Computed values

## P21/c monoclinic Hf0.5Zr0.5O2 in which Se occupies 1.56% of the anion sites, unstressed, disorder represented by a single Hf16Zr16O63Se quasirandom cell
HSE06 on r2SCAN+rVV10 geometries results
remark: not checked against measurements
calculated band gap Eg (counting any defect levels): 4.08 eV

## low quartz (SiO2), substitutional germanium impurity at the silicon site paired with a substitutional tin impurity at the silicon site, net magnetization 0 μB (q = 0), 1 μB (q = -1)
r2SCAN meta-GGA results
remark: the same atoms are lower as another defect; one vibration describes it poorly; such values missed their lab check
Huang–Rhys factor in charge state 0, starting from the geometry of charge state -1: 81
effective phonon energy ħΩ in charge state 0, along the 0/-1 configuration coordinate: 21 meV
Huang–Rhys factor in charge state -1, starting from the geometry of charge state 0: 45
effective phonon energy ħΩ in charge state -1, along the 0/-1 configuration coordinate: 26 meV
luminescence band width at 0 K for capture of a hole by the defect with charge -1: 0.63 eV

## amorphous In-Ga oxide (In:Ga = 1:5), O atom (bonded to 3 Ga; 2.95 Å from the defect) at an O vacancy (charge 0; the missing O was bonded to 3 Ga; nearest metals Ga at 1.4 Å, Ga at 1.8 Å, Ga at 2.2 Å, Ga at 3.4 Å and Ga at 3.4 Å)
r2SCAN meta-GGA results
remark: such values missed their lab check; a learned potential made the glass
¹⁷O QCC (C_Q): 4.61 MHz
quadrupolar asymmetry parameter ηQ: 0.40

## bare α-Al2O3(1-102), ordered monolayer of the sulfonic acid C18H38O3S (R-SO3H → RSO3* + H*, R = octadecyl, H* on a surface anion), 2.74 molecules per nm², 2 per cell
r2SCAN+rVV10 on rev-vdW-DF2 geometries results
remark: this kind of calculation missed its lab check; such changes were mostly too negative
coating-induced work function change Δφ from the vacuum level shift under flat-band conditions: -0.79 eV

## 4H-SiC, substitutional chlorine impurity at the carbon site paired with silicon on the carbon site, 4H polytype, charge +2, spin 1/2, on the hexagonal site of C and the quasi-cubic site of C, about Cs symmetry, nucleus: Si with 4 C at 1.88 to 1.89 Å and 1 Si at 2.64 Å, 2.64 Å from the atom with the most spin, mean of 2 alike
DD-PBE0 on HSE06 geometries results
Voronoi spin population of the atom: 0.045 electrons

## W2N (I41/amd, #141), cobalt diffusing interstitially
HSE06 on r2SCAN geometries results
remark: not checked against measurements; the host's order may not be its lowest; a lower, disordered structure isn't counted; a hybrid on so coarse a k-mesh is unreliable in a metal
barrier to long-range 3D migration: 1.89 eV

## bare RuO2(110), ordered monolayer of the alcohol C8H18O (R-OH → RO* + H*, R = octyl, H* on a surface anion), 3.4 molecules per nm², 2 per cell
BEEF-vdW on rev-vdW-DF2 geometries results
remark: this kind of calculation missed its lab check; r2SCAN+rVV10's magnetism here may be an artefact; such changes were mostly too negative; without spin, though the layer may be magnetic
ΔWF upon coating: -0.55 eV

## hexagonal La2O3 (P-3m1), Sr on La's site next to interstitial H, in its lowest form at each charge
HSE06 hybrid DFT results
remark: the pair may not be bound; not checked against measurements
formation enthalpy change ΔHf of the defect (q = -2, EF = E_VBM) at -1.5% hydrostatic volumetric strain: 76 meV
formation enthalpy change ΔHf of the defect (q = -2, EF = E_VBM) at +1.5% hydrostatic volumetric strain: -87 meV
E_form(ε_biax = -2%) − E_form(ε_biax = 0), (001) plane, q = -2, EF = EV: 190 meV
E_form(ε_biax = +2%) − E_form(ε_biax = 0), (001) plane, q = -2, EF = EV: -434 meV
strain-induced shift in formation energy for the lowest-energy defect orientation, uniaxial stress along [100], -1% strain, q = -2, EF = E_VBM: -54 meV
strain-induced shift in formation energy for the lowest-energy defect orientation, uniaxial stress along [100], +1% strain, q = -2, EF = E_VBM: -59 meV

## a-InGaO (In:Ga = 3:1), O atom (bonded to 4 In at 2.12 to 2.26 Å), non-defective cell, melt-quench realization 8
HSE06 on r2SCAN geometries results
remark: such values missed their lab check; a learned potential made the glass
¹⁷O QCC (C_Q): 2.38 MHz

## Au-doped Σ19 (116)[1-10] symmetric tilt grain boundary in bcc Mo, one solute per 0.61 nm² of boundary area
RPBE results
remark: only its sign in r2SCAN was checked against measurements
Rice-Wang ΔW_sep per solute, no solute migration to a better surface site after cleavage (< 0 embrittling): -0.71 eV

## C adatom on Ir(110)
DFT (PBEsol) results
remark: not checked against measurements
atomic adsorption energy with respect to the isolated atom (negative means binding): -8.052 eV

## a-In–Ga–Zn–O with cation ratio In:Ga:Zn = 2:3:1, O atom (bonded to 3 Ga; 2.87 Å from the defect) at interstitial H (charge -1; as H on metal; nearest metals Ga at 1.5 Å, Ga at 2.4 Å, Ga at 2.8 Å, Ga at 3.1 Å and Ga at 3.3 Å)
r2SCAN meta-GGA results
remark: such values missed their lab check; a learned potential made the glass; usually not the lowest form at this charge; includes a lasting rearrangement of the glass
¹⁷O QCC (C_Q): 5.71 MHz
quadrupolar asymmetry parameter ηQ: 0.23

## F interstitial in amorphous In2O3, site where it relaxes to a fluoride ion in the -1 charge state, d(F–In) = 2.21, 2.22, 2.44 Å, EF = EC, μ_F = ½E(F2)
HSE06 (relaxed in HSE06) results
remark: a learned potential made the glass; not checked against measurements; one site in one model
E_form, charge state -1: -2.90 eV

## hydroxylated monoclinic ZrO2(001) with 7.5 bridging OH per nm², recoil ejection of H from the surface, 1.07 nm² slab at 0 K, outermost H with 1 bond to substrate O, launched at 6.695 eV along the outward normal, single run
r2SCAN molecular dynamics results
kinetic energy of H along the surface normal at t = 1.56 fs: 5.07 eV
kinetic energy of H along the surface normal at t = 3.48 fs: 2.47 eV
kinetic energy of H along the surface normal at t = 6.55 fs: 0.79 eV
kinetic energy of H along the surface normal at t = 11.37 fs: 0.50 eV
kinetic energy of H along the surface normal at t = 16.3 fs: 0.47 eV

## a-In–Ga–Zn–O with cation ratio In:Ga:Zn = 3:2:1, In atom (bonded to 6 O at 2.10 to 2.34 Å), non-defective cell, melt-quench realization 8
r2SCAN meta-GGA results
remark: such values missed their lab check, which had only other elements; a learned potential made the glass
C_Q(¹¹⁵In): 180 MHz
quadrupolar asymmetry parameter ηQ: 0.84

## an O vacancy with added H near the interface of monoclinic HfO2(001) on amorphous SiO2, 0.8 Å into the monoclinic HfO2 from interface 2
r2SCAN meta-GGA results
remark: one site in one model; the defect moves or rebonds away from this site; the passivant doesn't stay bonded at the defect; includes a wider rearrangement of the stack; its depth differs with its charge; not checked against measurements
binding energy (positive if bound) relative to interstitial H 4.7 Å into the monoclinic HfO2 (Fermi level at the VBM of monoclinic HfO2): 0.27 eV